First-principles data

The reaction SiCl2(g) + Cl* → SiCl3* (insertion in a surface bond) at a surface Ge atom on (111) face of germanium capped with chlorine atoms (1.25 nm² cell) was studied in RPBE//r2SCAN+rVV10 (remark: not checked against measurements), where its activation barrier (from the adsorbed state) equals 1.02 eV, its transition-state energy (relative to the separated reactants) equals 1.18 eV, its reverse barrier equals 1.55 eV and its overall barrier (largest rise from any state to a later one) equals 1.18 eV.

Within ωB97M-V//r2SCAN+rVV10 with a CCSD(T) cluster correction, the etch step (*Si)3SiH + NH3(g) → (*Si)2SiH(NH2) + *SiH (NH3 breaking the Si-Si back bond) on Si(111) with one H on each top Si atom (1.15 nm² cell) (remark: r2SCAN+rVV10 missed its lab check on barriers) is found to have an activation barrier (from the adsorbed state) of 2.01 eV, a transition-state energy (relative to the separated reactants) of 1.89 eV, a reverse barrier of 1.23 eV and an overall barrier (largest rise from any state to a later one) of 2.01 eV.

Within ωB97M-V//r2SCAN+rVV10, the reaction OH* + aniline → NHPh* + H2O on (0001) surface of β-Si$_3$N$_4$ with 6.0 OH and 6.0 NH groups per square nanometre (1.50 nm² cell) (remark: r2SCAN+rVV10 missed its lab check on barriers; the slab has a lower form) is found to have an activation barrier (from the adsorbed state) of 2.62 eV and a transition-state energy (relative to the separated reactants) of 1.82 eV.

The reaction O-H* + O-HfBr3* → (O)2HfBr2* + HBr (later ligand exchange; following O-H* + HfBr4 → O-HfBr3* + HBr; the grafted Hf is bonded to one O and one OH of the surface) on a-SiO$_2$ surface, OH coverage 4.1 nm⁻² (1.45 nm² cell) was studied in rev-vdW-DF2//r2SCAN+rVV10 (remark: r2SCAN+rVV10 missed its lab check on barriers; one patch of a glass that a learned potential made), where its activation barrier equals 0.60 eV, its reverse barrier (from the adsorbed products) equals 0.21 eV and its overall barrier (largest rise from any state to a later one, desorption included) equals 0.74 eV.

Within r2SCAN+rVV10, the reaction Si2H6(g) → SiH3* + SiH3* (dissociative adsorption; the two halves go to the two atoms of one dimer) at whichever two nearby dimer atoms give the lowest path (bare Si and bare Si) on clean Ge(001)-(2×1) with its surface layer replaced by Si (2.56 nm² cell) (remark: this method missed its lab check on barriers; a lower path may exist) is found to have an activation barrier (from the adsorbed state) of 0.66 eV, a transition-state energy (relative to the separated reactants) of 0.06 eV, a reverse barrier of 2.65 eV and an overall barrier (largest rise from any state to a later one) of 0.66 eV.

The reaction HBpin → B(pin)* + H* (HBpin = pinacolborane) on amorphous Al2O3 with 7.2 OH per nm² (1.11 nm² cell) was studied in rev-vdW-DF2//r2SCAN+rVV10 (remark: r2SCAN+rVV10 missed its lab check on barriers; includes a surface proton's move; one patch of a glass that a learned potential made; the slab has a lower form), where its activation barrier (from the adsorbed state) equals 0.75 eV.

Within r2SCAN+rVV10, the reaction O-H* + MoO2Cl2 → O-MoO2Cl* + HCl on 4H-SiC(0001) surface with one OH group bonded to each topmost Si (0.98 nm² cell) (remark: this method missed its lab check on barriers; a higher saddle may lie on the way; a lower path may exist; on the hexagonally stacked one of this polytype's two terraces) is found to have an activation barrier (from the adsorbed state) of 0.69 eV and a transition-state energy (relative to the separated reactants) of 0.25 eV.

The reaction N-H* + MoCl5 → N-MoCl4* + HCl on NH-terminated TiN(111) (a full NH monolayer on the sites of the next N layer) (0.93 nm² cell) was studied in optB88-vdW//r2SCAN+rVV10 (remark: r2SCAN+rVV10 missed its lab check on barriers; a lower path may exist; crowded by its periodic images; the adsorbed molecule is an ion), where its activation barrier (from the adsorbed state) equals 1.55 eV.